DFT results

HISS gives O vacancy with added N near the amorphous Al$_{2}$O$_{3}$/amorphous InGaZnO$_{4}$ interface (depth in a-Al$_{2}$O$_{3}$ = 0.6 Å, relative to interface 1) (remark: one site in one model; shallow levels aren't counted; the passivant doesn't stay bonded at the defect; includes a wider rearrangement of the stack; a more oxidized form may be more stable; its depth differs with its charge) a stable charge with the Fermi level at the VBM of amorphous InGaZnO4 of 5 e.

TASK gives O vacancy with added S near the amorphous SiO$_{2}$/amorphous InGaZnO$_{4}$ interface (depth in a-InGaZnO$_{4}$ = 1.3 Å, relative to interface 1) (remark: one site in one model; shallow levels aren't counted; the passivant doesn't stay bonded at the defect; includes a wider rearrangement of the stack; a more oxidized form may be more stable; its depth differs with its charge) a stable charge with the Fermi level at the VBM of amorphous InGaZnO4 of 6 e.